{"compound": "CrGeSe3", "space_group": "R-3", "system": "at 600 K", "method": "r2SCAN+rVV10", "κL along a in a single 100 nm grain [W/(m K)]": 5.4, "b-axis lattice thermal conductivity of a single 100 nm grain [W/(m K)]": 5.4, "c-axis lattice thermal conductivity of a single 100 nm grain [W/(m K)]": 0.57}
{"compound": "Ba3MnNb2O9", "space_group": "P-3m1", "system": "at 300 K", "method": "r2SCAN+U", "κL along a in a single 100 nm grain [W/(m K)]": 3.1, "b-axis lattice thermal conductivity of a single 100 nm grain [W/(m K)]": 3.1, "c-axis lattice thermal conductivity of a single 100 nm grain [W/(m K)]": 2.5}
{"compound": "PSe", "space_group": "C2/m", "system": "at 600 K", "method": "r2SCAN+rVV10", "κL along a in a single 100 nm grain [W/(m K)]": 0.34, "b-axis lattice thermal conductivity of a single 100 nm grain [W/(m K)]": 5.0, "c-axis lattice thermal conductivity of a single 100 nm grain [W/(m K)]": 0.42}
{"compound": "Na4Mn2O5", "space_group": "Fddd", "system": "at 600 K", "method": "r2SCAN+U", "κL along a in a single 100 nm grain [W/(m K)]": 6.4, "b-axis lattice thermal conductivity of a single 100 nm grain [W/(m K)]": 2.2, "c-axis lattice thermal conductivity of a single 100 nm grain [W/(m K)]": 2.8}
{"compound": "Mn2Hf3S8", "space_group": "C2/m", "system": "at 600 K", "method": "r2SCAN", "κL along a in a single 100 nm grain [W/(m K)]": 0.93, "b-axis lattice thermal conductivity of a single 100 nm grain [W/(m K)]": 1.4, "c-axis lattice thermal conductivity of a single 100 nm grain [W/(m K)]": 1.5}
{"compound": "ZnMn2GeO6", "space_group": "R3", "system": "at 300 K", "method": "r2SCAN+U", "κL along a in a single 100 nm grain [W/(m K)]": 4.8, "b-axis lattice thermal conductivity of a single 100 nm grain [W/(m K)]": 4.8, "c-axis lattice thermal conductivity of a single 100 nm grain [W/(m K)]": 3.1}
{"compound": "VSiO(PO4)2", "space_group": "P4/ncc", "system": "at 600 K", "method": "r2SCAN+U", "κL along a in a single 100 nm grain [W/(m K)]": 2.1, "b-axis lattice thermal conductivity of a single 100 nm grain [W/(m K)]": 2.1, "c-axis lattice thermal conductivity of a single 100 nm grain [W/(m K)]": 1.9}
{"compound": "ilmenite-type zinc metastannate", "space_group": "R-3", "system": "at 600 K", "method": "r2SCAN", "κL along a in a single 100 nm grain [W/(m K)]": 2.9, "b-axis lattice thermal conductivity of a single 100 nm grain [W/(m K)]": 2.9, "c-axis lattice thermal conductivity of a single 100 nm grain [W/(m K)]": 2.2}